Calculated properties

Those unreacted Si-H bonds that were held in place (8 per cell) around the step SiH2Cl* → SiH* + HCl(g) (at two bonded surface atoms (Si-SiH2Cl and Si-H)) on Si(110) covered with hydrogen except at the reacting site (lateral cell size 1.3 nm²) was studied in finite-field PBEsol (remark: not checked against measurements; the product may have lower forms; each bond is taken as a local mode), where its total infrared stretching intensity after the reaction step, polarised perpendicular to the surface equals 43 km/mol.
Within finite-field PBEsol, those unreacted O-H bonds that were held in place (4 per cell) around the step O-HfI3* + NH3 → O-HfI2(NH2)* + HI (earlier: HfI4 binds at O-H and loses I as HI) on α-cristobalite SiO2(101) surface with 4.9 single silanol groups per nm² (lateral cell size 1.6 nm²) (remark: not checked against measurements; another conformer than in r2SCAN+rVV10; each bond is taken as a local mode) is found to have a total integrated IR intensity of their stretching bands before the step (out-of-plane polarization) of 253 km/mol.
Those unreacted O-H bonds that were held in place (3 per cell) around the step O-H* + O-Hf(OH)3* → (O)2Hf(OH)2* + H2O (earlier: HfCl4 binds at O-H and loses Cl as HCl, then H2O replaces the grafted group's Cl with OH, releasing HCl (three times)) on hydroxylated monoclinic HfO2(-111), with 2.3 terminal OH and 2.3 bridging OH per nm² (1.3 nm² cell) was studied in finite-field PBEsol (remark: not checked against measurements; each bond is taken as a local mode), where its total integrated IR intensity of their stretching bands before the step (out-of-plane polarization) equals 45 km/mol.
Those unreacted O-H bonds that were held in place (6 per cell) around the step O-WF5* + H2O → O-WF4(OH)* + HF (earlier: WF6 binds at O-H and loses F as HF) on amorphous InGaZnO4 surface with 6.9 OH groups per nm² (lateral cell size 1.2 nm²) was studied in finite-field PBEsol (remark: not checked against measurements; one small patch, and a learned potential made the glass; each bond is taken as a local mode), where its total integrated IR intensity of their stretching bands before the step (out-of-plane polarization) equals 175 km/mol.